DFT results

The (110) surface of CaSnO3 (Cmcm) (12.0 Å film) was studied in DFT (LDA), where its electron affinity (EA) equals 4.39 eV. The (100) surface of Cd$_{2}$ZnSeTe$_{2}$ (Cmc2$_{1}$) (slab thickness = 6.6 Å) was studied in sX-LDA (remark: doubtful: it includes the strain energy of another functional's geometry), where its surface energy per unit area equals 0.38 J m⁻². Al substituting for Zn (site 2 of 3) in Mg4CdZn3O8 (P3m1) (1 in 12) was studied in DFT-r2SCAN, where its unit-cell parameter a equals 3.285 Å, its length of lattice vector c equals 21.08 Å, its average distance from the dopant site to its 4 nearest neighbors equals 1.803 Å and its volume change per atom equals -0.088 %. Sb substituting for Si in V3Mo3Si2 (R32) (1 in 8) was studied in DFT-PBEsol, where its N(E) within ~0.4 eV of E$_{F}$ equals 0.497 states/eV per atom. Within DFT-HSE06, substitutional S on the O site (site 1 of 4) in Zn$_{2}$SiO$_{4}$-V (Imma) (1 in every 16 substituted) is found to have a unit-cell parameter a of 5.723 Å, a lattice constant b of 11.82 Å, a length of lattice vector c of 8.634 Å, an average distance from the dopant site to its 2 nearest neighbors of 2.096 Å and a volume change per atom of 5.014 %. Within DFT-r2SCAN, the (010) surface of radium silver tin sulfide RaAg$_{2}$SnS$_{4}$ (I222) (slab thickness = 10.8 Å) is found to have an ionization potential (IP) of 5.55 eV. Within DFT-r2SCAN, a (110)-cut slab of intermetallic TiV$_{5}$ (≈14-Å-thick layer, film plane {211} in the underlying cubic frame, outermost V exchanged for Nb) is found to have a work function φ of 3.60 eV. Within DFT-r2SCAN, Y4Au4SiGe3 (Cm) is found to have a mass per unit volume of 9.236 g/cc, an average nearest-neighbour interatomic distance of 2.706 Å, a unit-cell parameter a of 16.82 Å, a lattice constant b of 4.382 Å, a length of lattice vector c of 7.597 Å and a β (conventional cell) of 116.8 deg. Substitutional Pt on the Ag site (11-fold site) in intermetallic Au$_{2}$Ag$_{7}$ (P$\bar{6}$2m) (1 in every 21 substituted) was studied in DFT-HSE06, where its N(E) within ~0.4 eV of E$_{F}$ equals 0.246 states/eV per atom. Al substituting for Ge (4-fold site) in a sheet of Ge2Te3 (3.57% Al) was studied in DFT-r2SCAN, where its distance between the outermost atomic planes equals 3.820 Å, its average distance from the dopant site to its 4 nearest neighbors equals 2.561 Å and its per-atom area change ΔA/A$_{0}$ equals -0.066 %. Within PBEsol+D3(BJ), K2SiAsP (Ima2) is found to have an E$_{form}$ of -0.48 eV/atom. Within HISS, the (100) surface of Mg2Zn3S5 (I-4m2) (7.7 Å film) is found to have a calculated energy gap of 4.35 eV. HNiOCl (R3m) was studied in HISS, where its largest atomic spin magnetic moment equals 1.739 Bohr magnetons. Within r²SCAN+SOC, intermetallic TiCu$_{3}$Al$_{2}$ (P6$_{3}$/mmc) is found to have a N(E) within ~0.4 eV of E$_{F}$ of 0.445 states/eV per atom. Within vdW-DF2, the (100) surface of intermetallic Ni$_{4}$Au$_{2}$Sn$_{7}$ (C2/m) (slab thickness = 13.2 Å) is found to have a N(E) within ~0.2 eV of E$_{F}$ of 0.473 states/eV per atom. The (001) surface of AuAsTe (P$\bar{1}$) (slab thickness = 12.1 Å) was studied in DFT-HSE06, where its calculated energy gap equals 0.00 eV. Within DFT-HSE06, Ba$_{4}$Mo$_{2}$SO$_{7}$ (C2/m) (remark: doubtful: it includes the strain energy of another functional's geometry) is found to have an E$_{form}$ of -2.18 eV/atom. A neutral Co interstitial in intermetallic Zr$_{4}$CoAg (P4/mmm) (24-atom supercell, referenced to the pure elements) was studied in MACE-MPA-0 (machine-learned potential), where its ΔE$_{f}$ equals 0.77 eV. Within DFT-r2SCAN, an O substitutional on Cl (O_Cl) in monoclinic PbN3Cl (P21/m, #11) (1 in 6) is found to have a calculated maximum gap around the Fermi energy of 3.204 eV and a calculated energy gap between occupied and unoccupied states of 0.000 eV. Within DFT-PBEsol, CdIn$_{2}$GeAs$_{4}$ (I$\bar{4}$2m) is found to have a G$_{VRH}$ of 27.75 GPa, a Young's modulus E in the Hill approximation of 71.99 GPa, a C$_{11}$ of 84.73 GPa, a C$_{12}$ of 46.45 GPa, a C$_{13}$ of 47.38 GPa and a C$_{33}$ of 80.39 GPa. A neutral Sc vacancy in intermetallic MgSc$_{2}$Pd$_{3}$ (P4/mmm) (supercell size: 24 atoms) was studied in DFT-PBEsol, where its N(E) within ~0.4 eV of E$_{F}$ equals 0.551 states/eV per atom. Within DFT-PBEsol, the (110) surface of intermetallic NbPt$_{2}$ (Immm) (slab thickness = 6.8 Å) is found to have a calculated energy gap of 0.00 eV. Within PET-OMat-S (machine-learned potential), the (001) surface of intermetallic CrRh$_{2}$ (I4$_{1}$/amd) (slab thickness = 5.6 Å) is found to have a surface energy per unit area of 2.50 J m⁻². Within DFT-HSE06, the (110) surface of Sc4O (Cmce) (8.4 Å film) is found to have a N(E) within ~0.2 eV of E$_{F}$ of 0.949 states/eV per atom.